When Sb16Se21S3 (P-1) is calculated with r2SCAN+rVV10, the crystal density is 5.58 g/cm³, the signed distance to the hull of all other phases (positive above) is 2 meV/atom and the crystal binding energy relative to isolated atoms is 3.06 eV atom⁻¹. When inverse Heusler Fe2CoGa is calculated with DFT-r2SCAN, the crystal density is 8.49 g/cm³, the signed distance to the hull of all other phases (positive above) is 69 meV/atom, the crystal binding energy relative to isolated atoms is 4.34 eV atom⁻¹ and the total density of states (TDOS) at E_F is 0.69 per eV per atom. When FeNi7 (Fm-3m) is calculated with DFT-r2SCAN, the crystal density is 9.07 g/cm³, the signed distance to the hull of all other phases (positive above) is 17 meV/atom, the crystal binding energy relative to isolated atoms is 4.71 eV atom⁻¹ and the total density of states (TDOS) at E_F is 0.85 per eV per atom. We ran DFT-r2SCAN on Ga3Se (R-3m) and found that its crystal density is 6.01 g/cm³, its signed distance to the hull of all other phases (positive above) is 224 meV/atom, its crystal binding energy relative to isolated atoms is 2.88 eV atom⁻¹ and its total density of states (TDOS) at E_F is 0.32 per eV per atom. We ran r2SCAN+rVV10 on Ga4GeSb2Te (I-42m) and found that its crystal density is 5.49 g/cm³, its signed distance to the hull of all other phases (positive above) is 5 meV/atom and its crystal binding energy relative to isolated atoms is 3.25 eV atom⁻¹. When VCoB3 (Cmcm) is calculated with DFT-r2SCAN, the crystal density is 6.14 g/cm³, the signed distance to the hull of all other phases (positive above) is -4 meV/atom, the crystal binding energy relative to isolated atoms is 6.19 eV atom⁻¹ and the total density of states (TDOS) at E_F is 0.34 per eV per atom. We ran DFT-r2SCAN on Cu2Au5 (C2/c) and found that its crystal density is 16.50 g/cm³, its signed distance to the hull of all other phases (positive above) is 29 meV/atom, its crystal binding energy relative to isolated atoms is 3.57 eV atom⁻¹ and its total density of states (TDOS) at E_F is 0.29 per eV per atom. When trigonal Te (P3121) is calculated with r2SCAN+rVV10, the crystal density is 6.19 g/cm³, the signed distance to the hull of all other phases (positive above) is -2 meV/atom and the crystal binding energy relative to isolated atoms is 2.51 eV atom⁻¹. In the lab, it shows a density of 6.24 g/cm³ (hexagonal-rhombohedral, metallic) and a cohesive energy of 197 kJ/mol (heat of atomisation).